Calculated properties

When GaAl4P5 (space group I-4m2, No. 119) is calculated with GGA-PBE, the lowest Γ-point phonon frequency excluding acoustic modes (imaginary reported as negative) is 87.22 cm-1, the ⟨ε∞⟩ is 8.609 and the n∞ (orientational average) is 2.934.

We ran SevenNet-l3i5 (machine-learned potential) on LiGeTaO5 (space group Pnma, No. 62) and found that its formation enthalpy is -2.32 eV/atom.